formula	symmetry	case	method	CBM depth below vacuum [eV]
(11-20)-oriented Cd3S2Se surface	P3m1	d_slab = 8.5 Å	DFT (LDA)	4.72